Calculated properties

Task: estimate the r2SCAN+rVV10 result for Pbam Ca2SnO4(010) on P63mc ZnO(0001)B, fit 2.
Answer: work of interfacial separation 2.38 J/m2 and closest atomic contact across the interface 1.98 angstrom

Q: What does r2SCAN+rVV10 give for P-3m1 Hf2N2S(0001) on P21 Te2O5(10-1), fit 2?
A: The work of interfacial separation is 1.40 J/m2, the closest atomic contact across the interface is 2.00 angstrom and the interface dipole potential step ΔV is -0.410 eV.

Q: What does r2SCAN+rVV10 give for I4/mcm CuAl2(110) on P63/mmc BaAgSb(11-20), fit 3 (remark: this method failed a lab check: work of separation)?
A: The work of interfacial separation is 1.53 J/m2.

Q: What does r2SCAN+rVV10 give for tetragonal zinc germanium arsenide (110) on top of tetragonal copper indium diselenide (110)?
A: The work of interfacial separation is 1.32 J/m2, the closest atomic contact across the interface is 2.35 angstrom and the interface dipole potential step ΔV is 0.0377 eV.

Q: What does r2SCAN+rVV10 give for cubic aluminum arsenide (110) on top of orthorhombic Ca$_{3}$SiO(100)?
A: The work of interfacial separation is 1.11 J/m2, the closest atomic contact across the interface is 2.28 angstrom and the interface dipole potential step ΔV is 2.60 eV.

Task: estimate the r2SCAN+rVV10 result for Fm-3m NdS(100) on P42/mnm TiO2(100) (remark: this method failed a lab check: work of separation).
Answer: work of interfacial separation 1.24 J/m2

Task: estimate the r2SCAN+rVV10 result for P-4m2 InGaAs2(100) [zincblende (110)] on Cmcm MgTi2O5(001).
Answer: work of interfacial separation 0.516 J/m2, closest atomic contact across the interface 2.24 angstrom and interface dipole potential step ΔV 1.47 eV

Task: estimate the r2SCAN+rVV10 result for CrB-type nickel monoboride (010) on top of tetragonal magnesium fluoride (100) (remark: this method failed a lab check: work of separation).
Answer: work of interfacial separation 0.494 J/m2

Task: estimate the r2SCAN+rVV10 result for MAX-phase Ti$_{2}$AlN(0001) on top of monoclinic manganese phosphorus trisulfide (001) (remark: this method failed a lab check: work of separation).
Answer: work of interfacial separation 3.25 J/m2

Q: What does r2SCAN+rVV10 give for β-Mg$_{2}$V$_{2}$O$_{7}$(001) on top of cubic cesium hydride (111)?
A: The work of interfacial separation is 0.234 J/m2, the closest atomic contact across the interface is 3.16 angstrom and the interface dipole potential step ΔV is 2.45 eV.

Task: estimate the r2SCAN+rVV10 result for P-3m1 Li2CeP2(0001) on R-3m Bi2Te2Se(0001).
Answer: work of interfacial separation 0.395 J/m2, closest atomic contact across the interface 3.29 angstrom and interface dipole potential step ΔV -0.733 eV

Task: estimate the r2SCAN+rVV10 result for ruthenium(0001) bonded to rutile-type titanium dioxide (100) (remark: this method failed a lab check: a work of adhesion's change between two substrates).
Answer: work of separation (WoS) 1.38 J/m2, adhesion energy W$_{ad}$ (capped at twice the metal's surface energy) 1.38 J/m2 and wetting angle 125 °